Simulation summary

* GaN(0001)–Al2SiO5 interface structure, O atom (bonded to 1 Si at 1.67 Å and 2 Al at 1.76 to 1.79 Å; 3.1 Å from the defect's centre; 2.3 Å into the amorphous Al2SiO5 from the interface at the Ga face (0001) of GaN) at a Ga dangling bond (backed by three N) with added Cl (charge 0; 0.1 Å into the GaN from the interface at the Ga face (0001) of GaN) in a stack: HSE06 (remark: one small model of the interface; includes a wider rearrangement of the stack) intrinsic-atomic-orbital (IAO) charge of O (ground state) -0.91 e
* gas-phase reaction MoBr4 + N2H4 → Mo(NH2NH)Br3 + HBr: CCSD(T)//ωB97X-D3(BJ) (remark: the same calculation in ωB97M-V missed its lab check on transition metals' reaction enthalpies) reaction enthalpy at 298 K -7.1 kJ/mol
* monoclinic Ga2O3, Li(Ga)–Ti(Ga) complex, in its lowest form at each charge: DD-r²SCAN (remark: the supercell may bias an open shell's anisotropy; not checked against measurements) slope of the formation energy with tensile biaxial strain in the (001) plane (charge +1, Fermi level at the valence band top) -111 meV/%, slope of the formation energy with tensile strain under uniaxial stress along [100] (charge +1, Fermi level at the valence band top) -77 meV/%
* amorphous Al2O3 on amorphous SiO2, interstitial H (charge -1; 1.4 Å into the amorphous SiO2 from the interface; nearest its centre are H at 0.0 Å, Al at 1.6 Å and O at 2.3 Å) in a stack: PBEsol on HSE06 geometries (remark: atoms' shifts narrowly missed their lab check; one small model of the interface) initial-state Al 2p binding-energy shift caused by the defect (one atom 1.6 Å from the defect's centre) -1.42 eV, initial-state O 1s binding-energy shift caused by the defect (one atom 2.3 Å from the defect's centre) -0.46 eV, initial-state O 1s binding-energy shift caused by the defect (one atom 2.5 Å from the defect's centre) -0.81 eV, initial-state O 1s binding-energy shift caused by the defect (one atom 2.7 Å from the defect's centre) -0.87 eV, initial-state O 1s binding-energy shift caused by the defect (one atom 2.8 Å from the defect's centre, the lower in value of 2 sorts there) -0.79 eV, initial-state O 1s binding-energy shift caused by the defect (one atom 2.8 Å from the defect's centre, the higher in value of 2 sorts there) -0.50 eV
* amorphous In-Ga-O with In:Ga = 2:1, O atom (bonded to 3 In; 3.75 Å from the defect) at interstitial H (charge -1; as a hydroxyl; nearest metals Ga at 2.4 Å, In at 2.5 Å, In at 2.7 Å, In at 2.9 Å and In at 3.0 Å): r2SCAN (remark: not checked against measurements; a learned potential made the glass; the structure isn't a minimum in HSE06; it may ionize in a larger cell; metals trap two of the electrons, and in HSE06 such forms are almost never as stable as charge +1; without the cell's charged background, about 0.2 eV higher per unit of positive charge; with the core hole its sign may differ) initial-state O 1s binding-energy shift (relative to its element's mean in the defect-free film) -0.58 eV, initial-state O 1s binding-energy shift (relative to the same atom without the defect) -0.28 eV
* the reaction Al(N(CH3)2)3* → Al(N(CH3)2)2* + N(CH3)2* on Al-terminated θ-CuAl2(001) precovered with 2.2 hfac per nm², 1.83 nm² cell, hfac: hexafluoroacetylacetonate: RPBE//rev-vdW-DF2 (remark: the layer has a lower arrangement that the search missed; the surface itself rearranges; the layer rearranges into a higher form than its reference, and a lower one may exist; the search may have missed a lower arrangement of the layer) energy of the transition state relative to the gas-phase reactant 3.41 eV
* Ta(110) + 0.8 Cl nm⁻² (terrace), etch step *TaCl2 + *Cl → TaCl3(g) (the Ta is an adatom, and takes Cl from the terrace), 1.23 nm² cell: r²SCAN+rVV10 (remark: not checked against measurements; a structure isn't fully relaxed; its electronic state is in doubt) reaction energy (to the adsorbed products, before desorption) 0.57 eV, desorption energy of the gaseous product 5.19 eV
* PtAl2 [No. 225], fluorite-type structure, in uniaxial strain normal to (110), lateral lattice held: RPBE (remark: not checked against measurements; in r2SCAN an instability sets in before the peak) ideal strength in uniaxial strain (first peak of the true stress) 21.6 GPa, engineering tensile strain at the peak stress 21 %
* hydroxylated α-Al2O3(0001), with 15.3 bridging OH per nm², band of the O-H stretch of weakly hydrogen-bonded OH bonded to two Al (one mode per cell) at the reacting site after the step O-SiMe3* + TiCl4 → O-TiCl3* + SiMe3Cl (earlier: SiMe3(NMe2) binds at O-H and loses NMe2 as HNMe2), 1.4 nm² cell: PBEsol (remark: not checked against measurements; the product may have lower forms; rough, from few k-points) infrared intensity (per cell, summed over both in-plane directions) 370 km/mol
* *HCOOH → *HCOO + *H on CH2CHCH2*-precovered Mo(321), 2.7 CH2CHCH2* nm⁻², 1.11 nm² cell: r²SCAN+rVV10//rev-vdW-DF2 (remark: not checked against measurements) reaction energy (each species adsorbed separately) -1.33 eV
* wet-etch step in which HCl in water breaks the Al-P bond of the AlP cluster model AlCl2(H2O)-PH2, 3 further explicit waters, etchant at 1 mol/L, its parts already together, a path on which the metal first binds the new group: DLPNO-CCSD(T)/CBS//B3LYP-D4 plus ωB97M-V/SMD solvation (remark: this method missed its lab check; includes the metal's uptake of water; the metal may hold too few waters) Gibbs energy of the reactant complex relative to the separated reactants (25 °C) 2.2 kJ/mol, Gibbs energy of the first transition state relative to the separated reactants (H transfer, 25 °C) 20.3 kJ/mol, Gibbs energy of the first intermediate relative to the separated reactants (with the bond whole and no new group other than water on the metal, 25 °C) -98.4 kJ/mol, Gibbs energy of the second transition state relative to the separated reactants (Al-Cl forms, 25 °C) -46.9 kJ/mol, Gibbs energy of the second intermediate relative to the separated reactants (with the bond whole and a new group other than water on the metal, 25 °C) -79.2 kJ/mol, Gibbs energy of the third transition state relative to the separated reactants (Al-P breaks, 25 °C) -77.1 kJ/mol
* I/Rh(100) with 3.5 I atoms nm⁻² adsorbed on the originally clean surface, reaction 1/2 I2(g) → I(surface), 1.15 nm² cell: RPBE//r²SCAN+rVV10 (remark: r2SCAN+rVV10 missed its lab check; r2SCAN+rVV10's magnetism here may be an artefact) mean reaction energy (from zero up to this coverage) -1.96 eV, mean reaction energy (from 0.9 per nm² up to this coverage) -1.94 eV
* (100)-oriented Si0.5Ge0.5 in the 2×1 dimer reconstruction with one chemisorbed Cl at every dimer atom, C atom (in C2H5; bonded to 2 H and C, and to Ge of the surface) of reacted GaEt3 (split into C4H10ClGa (with Cl from the slab, on Cl) and C2H5 (on Ge)), coverage 0.82 per nm²: HSE06 ΔSCF on r²SCAN+rVV10 geometries (remark: not checked against measurements; one random arrangement of the alloy; other products may be lower) core-level C 1s binding-energy shift (relative to C bonded to 2 H, C and Ga in gaseous GaEt3) 0.01 eV
* shorted MIM capacitor with a wurtzite GaN(0001) layer and SrIrO3(001) electrodes (IrO2 termination), 8 cation planes thick, cubic perovskite SrIrO3 strained to fit the film, single domain, at the interface that the polarization points toward: r²SCAN+rVV10 (remark: not checked against measurements; an electrode reconstructed; an interface reacted) areal density of contacts from the film's Ga to the electrode's O 7.6 per nm², shortest length of contacts from the film's Ga to the electrode's O 1.88 Å, mean length of contacts from the film's Ga to the electrode's O 1.91 Å, areal density of contacts from the film's Ga to the electrode's Ir 13.9 per nm², shortest length of contacts from the film's Ga to the electrode's Ir 2.43 Å, mean length of contacts from the film's Ga to the electrode's Ir 2.83 Å
* amorphous Ga-Zn-O with Ga:Zn = 1:2, O atom (bonded to 1 Ga and 2 Zn at 1.82 to 1.92 Å), defect-free, quenched sample 7: HSE06 on r²SCAN geometries (remark: such values missed their lab check; a learned potential made the glass) quadrupole coupling C_Q of ¹⁷O 5.87 MHz
* monoclinic ZrO2 [No. 14], Y(Zr)–H(i) complex, charge +1, spin 1/2, about C1 symmetry, nucleus: O with 2 Zr at 2.08 to 2.13 Å, 1 O at 2.31 Å and 1 Y at 2.47 Å, with the most spin: r²SCAN on HSE06 geometries (remark: a lower, rearranged state exists; in a test radical the isotropic part was over 25% off the all-electron value) isotropic ¹⁷O hyperfine coupling a -77.8 MHz, axial ¹⁷O hyperfine coupling b (A∥ = a + 2b) -75.5 MHz
* unsupported 6-cation-layer slab model of the rutile (P42/mnm) TiO2 (101) surface, 2×1 cell, with 1 × (O replaced by 2 Cl) on each face per 50 Å² cell: r²SCAN+rVV10 (remark: not checked against measurements) effective coordination number in cation layer 1 (counted from the surface, mean of both faces) 4.4, effective coordination number in cation layer 2 (counted from the surface, mean of both faces) 5.6, effective coordination number in cation layer 3 (counted from the surface, mean of both faces) 5.8
* clean (111) facet of bixbyite-structured In2O3, surface In atom (bonded to 5 O, and to F of the adsorbate; 1.0 Å below the adsorbate-free surface's top heavy atom; one of 2 alike) beside intact adsorbed MoF6, coverage 0.56 per nm²: r²SCAN ΔSCF on r²SCAN+rVV10 geometries (remark: its lab check passed, but had no case like this; partly dissociated, with a bond stretched by over 18%; at best metastable, as a reacted form is lower; a bond of the surface opens) core-level In 3d5/2 binding-energy shift (relative to the substrate's own line) 0.14 eV, initial-state part of the In 3d5/2 shift (relative to the substrate's own line) -0.06 eV, final-state (screening) part of the In 3d5/2 shift (relative to the substrate's own line) 0.20 eV
* Ruddlesden-Popper Sr5Ti4O13 supercell (2 f.u.) in which Pb replaces 2 of the Sr atoms, lowest arrangement found, stress-free, space group P-1, the ideal Ruddlesden-Popper cell's axes a ≤ b: PBEsol (remark: not checked against measurements) lattice constant a 3.881 Å, lattice constant b 3.910 Å, lattice constant c 36.016 Å, volume per formula unit 273.19 Å³, mean bond angle at the anions that join octahedra 171.2 degrees, largest deviation of a cell angle from 90° 1.1 degrees
* amorphous-phase Na2Si2O5, reaction Na-O + H2 → Na-H + H-O of one molecule with one Na-O bond, at one 2.24 Å bond picked as typical, with the attacked Na bonded to 5 O, and the leaving O to 1 Si and 3 Na at angles of 86°, 116° and 120° to the bond, in the product: r²SCAN+rVV10 (remark: a learned potential made the glass; other bonds change too; the attacked bond doesn't fully break) distance from the attacked Na to the leaving O 2.36 Å, distance from the attacked Na to the molecule's attacking H 2.09 Å, distance from the molecule's attacking H to the transferred H 3.83 Å, distance from the leaving O to the transferred H 1.04 Å
* IrCl3 + AlI3 → IrCl2I + AlClI2 (gas-phase ligand exchange): PBE0-D3(BJ)//ωB97X-D3(BJ) (remark: not checked against measurements; strong spin-orbit coupling is left out) reaction enthalpy at 298 K -62.3 kJ/mol
* Cu2O [No. 224], Ni(i) center, in the lowest form on its migration path: r2SCAN (remark: a rival form or path lies close; a doubtful electronic state; not checked against measurements) relaxation volume (charge +1, Fermi level at the valence band top) 8.7 Å³, relaxation volume (charge +1, Fermi level at the conduction band bottom) 11.6 Å³
* periclase (MgO), N(O)–Ti(Mg) complex, charge 0, spin 1/2, about C4v symmetry, nucleus: Mg with 5 O at 2.09 to 2.14 Å and 1 N at 2.12 Å, 2.91 Å from the atom with the most spin, mean of 4 alike: r²SCAN on HSE06 geometries (remark: the isotropic part lacks core polarization) isotropic ²⁵Mg hyperfine coupling a 0.48 MHz, axial ²⁵Mg hyperfine coupling b (A∥ = a + 2b) -0.17 MHz
* reduced-density amorphous InGaZnO4 (ρ = 5.53 g cm⁻³), In atom (bonded to 5 O; 2.81 Å from the defect) at an O vacancy with one H 3.2 Å away (charge -1; as H on metal; the missing O was bonded to 3 In and 1 Ga; the metals nearest to the vacant site are Zn at 1.4 Å, In at 1.8 Å, In at 2.3 Å, Ga at 3.0 Å and Ga at 3.5 Å): r2SCAN (remark: not checked against measurements; a learned potential made the glass; metals trap two of the electrons, and in HSE06 such forms are almost never as stable as charge +1; includes a lasting rearrangement of the glass; without the cell's charged background, about 0.2 eV higher per unit of positive charge; with the core hole its sign may differ) initial-state In 1s binding-energy shift (relative to its element's mean in the defect-free film) 0.06 eV, initial-state In 1s binding-energy shift (relative to the same atom without the defect) -0.06 eV